Computed values

[HSE06-D3(BJ) on r2SCAN+rVV10 geometries] antiparallel bilayer of GaSe-type AlS on H-MoTe2 in AbA AccA stacking, stacking written from the bottom layer up, anion sites capitalized, lattice mismatch fully accommodated by strain (remark: not checked against measurements; sensitive to the layer spacing, which this method didn't relax): energy relative to AbA BaaB stacking = 109.61 meV per unit cell
[r2SCAN+rVV10] an antiparallel bilayer of GaS on H-MoTe2 in AbA AccA stacking, sites lettered from the bottom, anions in capitals, strained to a common lattice (remark: not checked against measurements): energy relative to AbA BaaB stacking = 70.05 meV per unit cell, interlayer distance between facing atomic planes = 4.028 angstrom, potential step (top vacuum minus bottom vacuum) = 22.8 mV
[HSE06-D3(BJ) on r2SCAN+rVV10 geometries] a bilayer of GaSe-type Ga2SSe (Se-Ga-Ga-S from the bottom) on H-MoTe2 in AbA CbbC stacking, sites lettered from the bottom, anions in capitals, strained to a common lattice (remark: not checked against measurements; sensitive to the layer spacing, which this method didn't relax): energy relative to AbA BaaB stacking = 21.64 meV per unit cell